{"formula": "AlClI₂ on Al/Ir-terminated IrAl(110)", "xc": "rev-vdW-DF2", "shortest Al–Ir bond length between adsorbate and surface [Å]": 2.40, "minimum Al(ads)-Al(surf) bond distance [Å]": 3.13, "shortest I–Ir bond length between adsorbate and surface [Å]": 2.77, "shortest I–Al bond length between adsorbate and surface [Å]": 3.20, "adsorbate Al–Cl bond length [Å]": 2.12, "d_max(Al-I) within the adsorbate [Å]": 2.93}